Calculated properties

Calculations on the aqueous reaction with reactants HF and Ge(OH)(GeH3)3 and products H2O and GeF(GeH3)3 (undissociated molecules at 1 mol/L in pure water, no explicit solvent) with LC-ωPBE-D3(BJ)/SMD//B3LYP-D4 (remark: checked against only a few measurements; the continuum hydrates HF too weakly) yield a Gibbs energy of reaction at 25 °C of -31.9 kJ/mol.
With r²SCAN, we obtain for an In atom (bonded to 6 O at 2.06 to 2.31 Å) in amorphous In-Ga-Zn oxide (In:Ga:Zn = 3:1:2) (defect-free, quenched sample 6) (remark: such values missed their lab check, which had only other elements; a learned potential made the glass) a quadrupole coupling C_Q of ¹¹⁵In of -192 MHz and a field-gradient asymmetry η of 0.78.
Calculations on a surface O atom (bonded to H and Si, and to Ga of the adsorbate; 0.1 Å above the adsorbate-free surface's top heavy atom) beside intact adsorbed Ga(NMe2)3 on SiO2(101) (α-cristobalite, single SiOH: 4.9 nm⁻²) (coverage 0.61 per nm²) with PBEsol ΔSCF on r2SCAN+rVV10 geometries (remark: its lab check passed, but had no case like this; at best metastable, as a reacted form is lower) yield a core-level O 1s binding energy (from the vacuum level of the adsorbate-free surface, calibrated to one measured line) of 539.14 eV and a core-level O 1s binding-energy shift (relative to the substrate's own line) of 1.20 eV.
Calculations on HfCl4 on beta-Si3N4 (0001) having 6.0 NH2/nm² plus 6.0 NH/nm² (coverage 0.67 per nm², intact) with HSE06-D3//r2SCAN+rVV10 (remark: not checked against measurements) yield an adsorption energy (negative if bound) of -1.54 eV.
Calculations on the aqueous reaction with reactants H2O2 and Si(OH)3(OSiF3) and products SiF3(OOH) and Si(OH)4 (undissociated molecules at 1 mol/L in pure water, no explicit solvent) with LC-ωPBE-D3(BJ)/SMD//B3LYP-D4 (remark: checked against only a few measurements) yield a Gibbs energy of reaction at 25 °C of 45.6 kJ/mol.
Calculations on ZrO2 + 3.12 at.% Y + 3.12 at.% Ta (cation basis), orthorhombic Pbca, antipolar (stress-free, one quasi-random Zr30YTaO64 cell) with HSE06 on r2SCAN+rVV10 geometries (remark: not checked against measurements) yield a calculated band gap (counting any defect levels) of 5.3 eV.
Calculations on the EI fragmentation RhI(CO)2 + e⁻ → [CO]⁺ + RhI(CO) + 2e⁻ (gas phase) with ωB97M-V//ωB97X-D3(BJ) (remark: not checked against measurements; a ground state's spin is unsure) yield a thermochemical threshold energy at 0 K of 15.88 eV.
Calculations on the extrinsic stacking fault (ESF) on (0001) in cadmium selenide in P6_3mc (repeated every 53 Å) with HSE06 on r2SCAN geometries yield a calculated band gap narrowing of 0.023 eV, a valence band edge relative to the perfect crystal's of 0.006 eV, a conduction band edge relative to the perfect crystal's of -0.017 eV and a calculated band gap without the fault of 1.547 eV.
Calculations on the aqueous conversion of [Zn(C2H6O7P2)(H2O)4] (octahedral, singlet, ligand bound by 2 phosphoryl O, protonated at alcohol O and phosphoryl O ×2) to [Zn(C2H6O7P2)(H2O)3] (trigonal bipyramidal, singlet, ligand bound by 2 phosphoryl O, protonated at alcohol O and phosphoryl O ×2) (balanced by liquid water; ligand, in any protonation state: 1-hydroxyethane-1,1-diphosphonate) with ωB97M-V/SMD//B3LYP-D4 with no outer waters (remark: not checked against measurements) yield a standard Gibbs energy change at 25 °C of -2.7 kJ/mol.
Calculations on an extra Ge atom in hydrogenated amorphous silicon nitride (SiN:H) with 20% H (charge 0, mean over cells) with r²SCAN (remark: the glass is a bond-switching model) yield a Bader charge of Ge (at the transition state of migration) of 0.80 e, a net spin moment (at the transition state of migration) of 0 μB, a distance from Ge to its nearest atom (at the transition state of migration) of 1.70 Å and a strain energy of the glass (at the transition state of migration) of 4.82 eV.
Calculations on an O atom (bonded to 3 Ga at 1.85 to 1.98 Å) in amorphous InGaZnO4 (cooled at 270 K/ps) (defect-free, quenched sample 6) with r²SCAN (remark: such values missed their lab check; a learned potential made the glass) yield a quadrupole coupling C_Q of ¹⁷O of 4.82 MHz and a field-gradient asymmetry η of 0.49.
Calculations on Ni(CH3CH(CH3)NCHCHNC(CH3)CH3)(iPr-dad) adsorbed on Ni/Si-terminated NiSi(111) (iPr-dad: 1,4-diisopropyl-1,4-diazabutadiene) with rev-vdW-DF2 yield a Ni-C bond length within the adsorbate of 2.12 Å and a Ni-N bond length within the adsorbate of 2.00 Å.
Calculations on wurtzite AlN with P on 8.33% of the anion sites (stress-free, Al48P4N44 cell) with GGA-PBEsol (remark: the same calculation in r2SCAN+rVV10 missed its lab check) yield an optical permittivity perpendicular to c of 5.03 and an optical permittivity along c of 5.40.
Calculations on a free-standing (100) film of 6 cation layers cut from antipolar orthorhombic (Pbca) HfO2 (indexed on a 10.0 × 5.2 × 5.0 Å cell, with 1 × (O replaced by 2 Cl) on each face per 26 Å² cell) with PBEsol on r2SCAN+rVV10 geometries (remark: not checked against measurements) yield a surface energy (mean of both faces, relative to the crystal and free HCl and H2O at 0 K) of 1.1 J/m², an energy relative to the bulk monoclinic (P21/c) phase and free HCl and H2O at 0 K of 350.6 meV per cation, an energy of the crystal that it was cut from relative to the bulk monoclinic (P21/c) phase of 42.3 meV per cation, an energy change from the bare film (per O replaced by 2 Cl, taking up HCl and giving off H2O, negative if favorable) of -1.348 eV and a magnitude of the difference between its faces' vacuum levels of 0.00 eV.
With one-shot HSE06 on r2SCAN+rVV10 orbitals and geometries, we obtain for a slab model of the orthorhombic Pca21 HfO2 (001) surface (free-standing, 6 cation layers) (polar axis c, 1×2 cell, with 2 × (OH⁻ added on the positive face and H⁺ added on the negative face), doped with 1 Mg for Hf and 1 O vacancy per 52 Å² cell, dopants in the middle layers) (remark: not checked against measurements; the doped film is only metastable; sensitive to the arrangement of H; the k-mesh can miss a band edge) an ionisation energy (polarization's positive face) of 7.43 eV, an ionisation energy (polarization's negative face) of 6.37 eV, an electron affinity (polarization's positive face) of 2.35 eV, an electron affinity (polarization's negative face) of 1.29 eV and a calculated band gap (counting any surface states) of 5.1 eV.
With LC-ωPBE-D3(BJ)/SMD//B3LYP-D4, we obtain for the wet-etch step in which aqueous HF2⁻ breaks the Si-O bond of the SiGe oxide model Si(OH)3-OGe(OH)3 (3 further explicit waters, etchant at 1 mol/L, associative path) (remark: this method missed its lab check) a Gibbs energy of the product complex relative to the separated reactants (25 °C) of 0.3 kJ/mol.
With RPBE//rev-vdW-DF2, we obtain for CH2CHCCH adsorbed on Mo(111) (remark: the same calculation in rev-vdW-DF2 missed its lab check on binding energies) a harmonic free energy of adsorption at 10 Pa (200 °C) of -1.32 eV, a harmonic free energy of adsorption at 10 Pa (300 °C) of -1.02 eV and a harmonic free energy of adsorption at 10 Pa (400 °C) of -0.72 eV.
Calculations on the intermediate in the aqueous cleavage of the Ge-Ge bond of Ge(GeH3)(OH)2-GeH3 (a cluster model of germanium) by F⁻ (3 further explicit waters, etchant at 1 mol/L, direct path with no adduct; at this point: with the bond broken and a new group on the center) with B3LYP-D4/C-PCM yield a Ge-Ge distance (bond to the leaving group) of 4.206 Å, a Ge-F distance (new bond) of 1.794 Å and an angle between the new bond and the bond to the leaving group of 128 degrees.
With HSE, we obtain for O vacancy near the amorphous HfO2/amorphous InGaZnO4 interface (0.0 Å into the amorphous HfO2 from interface 1, at a site bonded to 2 Hf + 1 In + 1 Zn, Fermi level at the VBM of amorphous InGaZnO4, against O2 molecules) (remark: one site in one model; includes a wider rearrangement of the stack; not converged with the cell's size; a lower structure may be missing; not checked against measurements) a formation energy (charge +2) of -3.56 eV.
Calculations on polar orthorhombic (Pca21) ZrO2 with Cr on 6.25% of the cation sites and compensating vacancies on 1.56% of the O sites (stress-free, one quasi-random Zr30Cr2O63 cell, uniform polarization reversal through the tetragonal structure) with LDA (remark: not checked against measurements) yield a switching barrier of 57.1 meV per formula unit, an energy of the reversed state relative to the start, with the dopants left in place of 29.3 meV per formula unit and a spontaneous polarization (half the charge switched along c) of 49.6 μC/cm².
With rev-vdW-DF2, we obtain for dissociation of adsorbed Ru(CH3C(CH)C(CH2)CH3)(CO)3 into adsorbed Ru(CO)3 and adsorbed CH3C(CH)C(CH2)CH3 on Ru(10-15) (remark: this method puts whole depositions too far uphill) a reaction energy (each species adsorbed separately) of -0.06 eV.
With B2GP-PLYP-D3(BJ)//ωB97X-D3(BJ), we obtain for the gas-phase dissociative electron attachment e⁻ + InMe2(StBu) → InMe(StBu)⁻ + CH3 (remark: not checked against measurements) a thermochemical threshold energy at 0 K of 0.71 eV.
Calculations on an O atom (bonded to 3 Ga; 2.86 Å from the defect) at interstitial H (charge -1; as H on metal; nearest metals Ga at 1.6 Å, Ga at 2.4 Å, Ga at 2.6 Å, Ga at 2.9 Å and Ga at 2.9 Å) in amorphous Ga2O3 with LAK on r2SCAN geometries (remark: such values missed their lab check; a learned potential made the glass; the structure isn't a minimum in HSE06; usually not the lowest form at this charge) yield a quadrupole coupling C_Q of ¹⁷O of 3.04 MHz.
With r2SCAN+rVV10, we obtain for the reaction C6H6O3P* + H* → C6H6 + HO3P* at a full inhibitor layer of phenylphosphonic acid (bound by PhPO3H2 + OH* → PC6H6O3* + H2O; 3.6 per nm²) on amorphous Al2O3 with 7.2 OH/nm² (1.11 nm² cell) (remark: this method missed its lab check on layers' densities and losses; one patch of a glass that a learned potential made; the slab has a lower form) a reaction energy (to the adsorbed products) of -0.32 eV, a reaction energy (to the separated products) of 0.21 eV and a desorption energy of the gaseous product of 0.54 eV.